According to r2SCAN meta-GGA, NbTaMo4 (space group Cmm2) has a ρ of 11.15 g/cc, an average nearest-neighbor distance of 2.737 Å, a lattice constant a of 3.192 Å, a b-axis length of 4.558 Å, a unit cell dimension c of 13.46 Å and an average distance from the Ta site to its 8 nearest neighbors of 2.779 Å.